Rb2GaVF6 (R-3m) was studied in r2SCAN+U, where its valence-band hole effective mass within the ab plane equals 38 m_0.
Within r2SCAN, TbCOB (Cm, no. 8) is found to have a hole eff. mass (b direction) of 2.4 m_0, a hole mass along an axis tilted 16° from [101] of 2.9 m_0 and a hole mass along an axis tilted 27° from [101̄] of 18 m_0.